Calculated properties

Task: estimate the PBEsol result for SrAc2S2H4 (I4/mmm).
Answer: electron band mass 0.76 mₑ